With r2SCAN-D4//ωB97X-D3(BJ), we obtain for gaseous GeMe2(OMe) (name: methoxodimethylgermanium) (remark: not checked against measurements) a vertical ionization energy of 7.41 eV, an adiabatic ionization energy of 6.40 eV, a vertical electron affinity of 0.68 eV, an adiabatic electron affinity of 1.45 eV and an anion vertical detachment energy of 1.91 eV.
With ωB97M-V//ωB97X-D3(BJ), we obtain for gaseous RuCp(allyl)(CO) (name: (allyl)(carbonyl)(cyclopentadienyl)ruthenium) (remark: not checked against measurements) a vertical ionization energy of 7.71 eV and an adiabatic ionization energy of 7.16 eV.
With B2GP-PLYP-D3(BJ)//ωB97X-D3(BJ), we obtain for gaseous Si(SiH3) (name: (silyl)silicon) (remark: not checked against measurements) a vertical ionization energy of 7.73 eV, a vertical electron affinity of 1.54 eV, an adiabatic electron affinity of 1.66 eV and an anion vertical detachment energy of 1.77 eV.
With r2SCAN-D4//ωB97X-D3(BJ), we obtain for gaseous Nb(NtBu)Cl2 (name: (tert-butylimido)dichloroniobium) (remark: not checked against measurements) a vertical ionization energy of 7.92 eV, an adiabatic ionization energy of 7.48 eV and a vertical electron affinity of 1.30 eV.
With PBE0-D3(BJ)//ωB97X-D3(BJ), we obtain for gaseous GaMe2(iPr) (name: isopropyldimethylgallium) a vertical ionization energy of 8.50 eV.
With PBE0-D3(BJ)//ωB97X-D3(BJ), we obtain for gaseous TaCl2(OEt) (name: dichloro(ethoxo)tantalum) (remark: not checked against measurements) a vertical ionization energy of 6.84 eV, an adiabatic ionization energy of 6.71 eV, a vertical electron affinity of 0.52 eV, an adiabatic electron affinity of 0.72 eV and an anion vertical detachment energy of 0.98 eV.
Calculations on gaseous Sn(NEtMe)3 (name: tris(ethylmethylamido)tin) with r2SCAN-D4//ωB97X-D3(BJ) (remark: not checked against measurements) yield a vertical ionization energy of 6.20 eV, a vertical electron affinity of 1.25 eV, an adiabatic electron affinity of 2.13 eV and an anion vertical detachment energy of 2.33 eV.
Calculations on gaseous NbMe5 (name: pentamethylniobium) with B2GP-PLYP-D3(BJ)//ωB97X-D3(BJ) (remark: not checked against measurements) yield a vertical ionization energy of 8.93 eV, an adiabatic ionization energy of 7.81 eV, a vertical electron affinity of 0.48 eV, an adiabatic electron affinity of 0.81 eV and an anion vertical detachment energy of 1.05 eV.
With B2GP-PLYP-D3(BJ)//ωB97X-D3(BJ), we obtain for gaseous Nb(vinyl)F4 (name: tetrafluoro(vinyl)niobium) (remark: not checked against measurements) a vertical ionization energy of 11.10 eV, an adiabatic ionization energy of 9.78 eV, a vertical electron affinity of 1.05 eV, an adiabatic electron affinity of 1.72 eV and an anion vertical detachment energy of 2.20 eV.
Calculations on gaseous Be(OH) (name: hydroxoberyllium) with PBE0-D3(BJ)//ωB97X-D3(BJ) (remark: not checked against measurements) yield a vertical ionization energy of 8.52 eV, an adiabatic ionization energy of 8.34 eV, a vertical electron affinity of 0.63 eV, an adiabatic electron affinity of 0.70 eV and an anion vertical detachment energy of 0.79 eV.
With CCSD(T)//ωB97X-D3(BJ), we obtain for gaseous SnCl (name: tin monochloride) (remark: not checked against measurements) a vertical ionization energy of 7.23 eV, an adiabatic ionization energy of 7.16 eV, a vertical electron affinity of 1.24 eV, an adiabatic electron affinity of 1.37 eV and an anion vertical detachment energy of 1.46 eV.
With PBE0-D3(BJ)//ωB97X-D3(BJ), we obtain for gaseous BCl(OH2) (name: aquachloroboron) (remark: not checked against measurements) a vertical ionization energy of 10.21 eV, an adiabatic ionization energy of 7.05 eV and a vertical electron affinity of 0.34 eV.
Calculations on gaseous ICN (name: cyanogen iodide) with CCSD(T)//ωB97X-D3(BJ) yield a vertical ionization energy of 10.83 eV and an adiabatic ionization energy of 10.79 eV.
With ωB97M-V//ωB97X-D3(BJ), we obtain for gaseous Ta(OEt)3 (name: triethoxotantalum) (remark: not checked against measurements) a vertical ionization energy of 5.76 eV and an adiabatic ionization energy of 5.63 eV.
Calculations on gaseous LaCl3(OH2) (name: aquatrichlorolanthanum) with PBE0-D3(BJ)//ωB97X-D3(BJ) (remark: not checked against measurements) yield a vertical ionization energy of 10.34 eV, an adiabatic ionization energy of 9.58 eV, a vertical electron affinity of 0.70 eV, an adiabatic electron affinity of 0.94 eV and an anion vertical detachment energy of 1.44 eV.
With B2GP-PLYP-D3(BJ)//ωB97X-D3(BJ), we obtain for gaseous GeEt2Cl2 (name: dichlorodiethylgermane) (remark: not checked against measurements) a vertical ionization energy of 10.09 eV, an adiabatic ionization energy of 9.42 eV, an adiabatic electron affinity of 0.59 eV and an anion vertical detachment energy of 2.58 eV.
With ωB97M-V//ωB97X-D3(BJ), we obtain for gaseous MoCp(CO) (name: carbonyl(cyclopentadienyl)molybdenum) (remark: a ground state's spin is unsure) a vertical ionization energy of 6.58 eV and an adiabatic ionization energy of 6.35 eV.
With PBE0-D3(BJ)//ωB97X-D3(BJ), we obtain for gaseous MgCp(SMe) (name: (cyclopentadienyl)(methanethiolato)magnesium) (remark: not checked against measurements) a vertical ionization energy of 8.05 eV, an adiabatic ionization energy of 7.93 eV, an adiabatic electron affinity of 0.35 eV and an anion vertical detachment energy of 1.07 eV.
Calculations on gaseous SbFCl (name: chlorofluoroantimony) with CCSD(T)//ωB97X-D3(BJ) (remark: not checked against measurements) yield a vertical ionization energy of 8.49 eV, an adiabatic ionization energy of 8.41 eV and a vertical electron affinity of 1.45 eV.
With B2GP-PLYP-D3(BJ)//ωB97X-D3(BJ), we obtain for gaseous TiCl4(OMe2) (name: tetrachloro(dimethyl ether)titanium) (remark: not checked against measurements) a vertical ionization energy of 10.68 eV, an adiabatic ionization energy of 9.63 eV, a vertical electron affinity of 1.95 eV, an adiabatic electron affinity of 2.48 eV and an anion vertical detachment energy of 2.85 eV.
With ωB97M-V//ωB97X-D3(BJ), we obtain for gaseous PF2Br (name: bromodifluorophosphine) a vertical ionization energy of 10.89 eV.
Calculations on gaseous PHCl (name: chlorohydridophosphorus) with ωB97M-V//ωB97X-D3(BJ) (remark: not checked against measurements) yield a vertical ionization energy of 9.09 eV, an adiabatic ionization energy of 8.96 eV, a vertical electron affinity of 1.30 eV, an adiabatic electron affinity of 1.46 eV and an anion vertical detachment energy of 1.58 eV.
Calculations on gaseous TaMe5 (name: pentamethyltantalum) with CCSD(T)//ωB97X-D3(BJ) (remark: not checked against measurements) yield a vertical ionization energy of 8.99 eV, an adiabatic ionization energy (the cation is rearranged) of 7.75 eV, a vertical electron affinity of 0.19 eV, an adiabatic electron affinity of 0.52 eV and an anion vertical detachment energy of 0.82 eV.
Calculations on gaseous SiH3(dmp) (name: (3-dimethylaminopropyl)silane) with B2GP-PLYP-D3(BJ)//ωB97X-D3(BJ) (remark: not checked against measurements) yield a vertical ionization energy of 8.40 eV and an adiabatic ionization energy (the cation is rearranged) of 7.58 eV.